Calculations on Lu2O3(100) [Ia-3]/Gd3NbO7(010) [Cmcm] with r2SCAN+rVV10 yield a separation work of 1.16 J m-2, a shortest distance across the interface of 2.09 Å and a potential step due to the interface dipole of 0.09 eV.

Calculations on Pd3Sn(110) [Pm-3m]/TiO2(112) [I41/amd] with r2SCAN+rVV10 (remark: this method failed a lab check: work of separation) yield a separation work of 0.93 J m-2.

Calculations on ZrSiO4(110) [I41/amd]/Ga2O3(100) [C2/m] with r2SCAN+rVV10 yield a separation work of 0.67 J m-2, a shortest distance across the interface of 2.02 Å and a potential step due to the interface dipole of -0.11 eV.

Calculations on Ba4Sb2O(001) [I4/mmm]/CaO2(001) [I4/mmm] with r2SCAN+rVV10 yield a separation work of 1.30 J m-2, a shortest distance across the interface of 2.07 Å and a potential step due to the interface dipole of 0.38 eV.

With r2SCAN+rVV10, we obtain for SrNb2O6(010) [P21/c]/BiOF(001) [P4/nmm] a separation work of 0.97 J m-2, a shortest distance across the interface of 2.19 Å and a potential step due to the interface dipole of 0.27 eV.

With r2SCAN+rVV10, we obtain for LaGa2(0001) [P6/mmm]/BaCu2Se2(101) [Pnma] (remark: this method failed a lab check: work of separation) a separation work of 1.82 J m-2.

Calculations on C2/c Ba2ZnO3(001) on I-42d AgAlS2(101) with r2SCAN+rVV10 yield a separation work of 2.13 J m-2, a shortest distance across the interface of 1.73 Å and a potential step due to the interface dipole of -2.68 eV.

With r2SCAN+rVV10, we obtain for ZrO2(110) [Fm-3m]/FeSi(110) [P213] a separation work of 1.63 J m-2, a shortest distance across the interface of 1.70 Å and a potential step due to the interface dipole of -2.39 eV.

Calculations on P4/mmm PdHg(101) on Fm-3m HfO2(111) with r2SCAN+rVV10 (remark: this method failed a lab check: work of separation) yield a separation work of 0.62 J m-2.

Calculations on W(110)/HfO2(111) (baddeleyite structure) with r2SCAN+rVV10 (remark: this method failed a lab check: a work of adhesion's change between two substrates) yield an ideal work of separation (W_sep) of 1.75 J m-2, an interfacial work of adhesion (bounded above by 2γ of the metal) of 1.75 J m-2 and a Young contact angle θ_Y of 124 degrees.

With r2SCAN+rVV10, we obtain for TiN(001)/ZrO2(101) (tetragonal zirconia structure) (remark: this method failed a lab check: a work of adhesion's change between two substrates) an ideal work of separation (W_sep) of 1.49 J m-2, an interfacial work of adhesion (bounded above by 2γ of the metal) of 1.49 J m-2 and a Young contact angle θ_Y of 99 degrees.

Calculations on 6H SiC(0001)B on P21/m V2O5(001) with r2SCAN+rVV10 yield a separation work of 1.33 J m-2, a shortest distance across the interface of 1.61 Å and a potential step due to the interface dipole of -2.19 eV.

Calculations on Si(110) [Fd-3m]/GaAs(110) [F-43m] with r2SCAN+rVV10 yield a separation work of 2.40 J m-2, a minimum film–substrate interatomic distance of 2.39 Å and an interface dipole barrier of 0.27 eV.

With r2SCAN+rVV10, we obtain for GeTe(11-20) [R3m]/CaF2(111) [Fm-3m] a separation work of 0.23 J m-2, a shortest distance across the interface of 2.07 Å and a potential step due to the interface dipole of 0.62 eV.

With r2SCAN+rVV10, we obtain for AlN(10-10) [P63mc]/TeO2(101) [P41212] a separation work of 2.24 J m-2, a shortest distance across the interface of 1.74 Å and a potential step due to the interface dipole of 0.06 eV.

Calculations on Ag2GeS3(100) [Cmc21]/ScAuSn(110) [F-43m] with r2SCAN+rVV10 yield a separation work of 1.52 J m-2, a shortest distance across the interface of 2.43 Å and a potential step due to the interface dipole of 1.04 eV.